crystal & space group & case & functional & remark & result \\
\hline
BeO & P6$_{3}$/m & neutral Be vacancy, Be-rich limit, 36-atom supercell & DFT (PBEsol) & - & formation energy E$_{f}$ 8.87 eV \\
Zr$_{2}$Si & I4/mcm & La-for-Zr substitution, site fraction 1/16 & DFT (PBEsol) & - & substitutional energy 1.65 eV \\
FeRh4Co & Pmmm & neutral Co-on-Fe antisite, 48-atom cell & r2SCAN meta-GGA & doubtful & net spin magnetic moment per cell 4.579 μ_B \\
Ca$_{3}$MnNiO$_{6}$ & R-3c & neutral O self-interstitial, 44-atom supercell & DFT (PBEsol) & not the ground state & net spin magnetic moment per cell 20 μ_B; maximum site-projected spin moment 2.398 μ_B \\
LuSc$_{3}$Ni$_{2}$Ga$_{2}$ & I4mm & - & r2SCAN meta-GGA & - & near-Fermi-level density of states (DOS, window half-width ≈ 0.4 eV) 0.554 states/eV per atom; Sc$_{2}$NiGa–Lu$_{2}$NiGa mixing energy (P4/mmm endmembers as reference) 3.550 meV/atom \\
CaTi$_{2}$WO$_{8}$ & C2/m & (110) facet, d$_{slab}$ = 14.1 Å & DFT (PBEsol) & - & surface energy γ 0.94 J/m2 \\
MoCoNi$_{2}$ & - & slab cut parallel to the (001) plane, t$_{film}$ ≈ 8 Å, surface ∥ parent {0001}_hex, Pt replacing the outermost Co & r2SCAN meta-GGA & - & near-Fermi-level density of states (DOS, window half-width ≈ 0.2 eV) 0.765 states/eV per atom \\
Au3Cu & Pm-3m & - & mTASK & - & ⟨v$_{F}$⟩ 10.30 10⁵ m/s \\
Ni5AsTe2 & - & P substituting for As in a sheet, 1 in 4 & r2SCAN meta-GGA & doubtful: the reference from which the result counts may be unsound & ΔA$_{atom}$/A$_{atom}$ 6.662 % \\
NaPrO$_{2}$ & I4$_{1}$/amd & (001) facet, d$_{slab}$ = 5.4 Å & TASK & - & magnetic moment 0.50 μB/atom \\
BaMg$_{2}$Zn$_{2}$Ge$_{2}$ & R-3m & (11-20) facet, d$_{slab}$ = 8.9 Å & DFT (PBEsol) & - & E$_{vac}$ − E$_{F}$ 3.55 eV \\
TiTaNb & P3m1 & neutral Ta vacancy, 27-atom supercell, referenced to the pure elements & r2SCAN+SOC & doubtful: it includes the strain energy of another functional's geometry & formation energy E$_{f}$ 2.52 eV \\